First-principles data

crystal  symmetry  case  method  result
Li3SiB3O8  P2, no. 3  -  hybrid DFT (HSE06)  computed smallest direct band-gap energy Eg,dir 8.48 eV
Rb2SnTe5  I4/mcm, no. 140  -  DFT (PBE)  electron effective mass m* 0.47 m₀
RhAu3Sn4  P2/m, no. 10  -  r2SCAN+rVV10  crystal density 11.35 g/cc; energy relative to competing phases 11 meV per atom; cohesive energy (E_coh) 4.12 eV per atom; density of states at the Fermi level 0.40 per eV per atom
K2MgH4  I4/mmm  temperature: 600, bands: hse06, doping: 21  Boltzmann transport at a constant relaxation time (r2SCAN's bands fitted to HSE06's, with spin-orbit coupling)  p-type Seebeck coefficient S (CRTA, p = 10²¹ cm⁻³, T = 600 K) 169 μV K⁻¹; conductivity effective mass m*c at 600 K for a hole concentration of 10²¹ cm⁻³ 1.70 m₀; Fermi surface complexity factor at a hole concentration of 10²¹ cm⁻³ and 600 K 3.1; p-type PF_max (600 K, τ = 10 fs) 47.1 μW/(cm K²); maximum p-type power factor along the best axis at 600 K (τ = 10 fs) 62.8 μW/(cm K²); ratio of the maximum p-type power factor along the best axis to the worst-axis power factor at the same carrier concentration and 600 K 4.0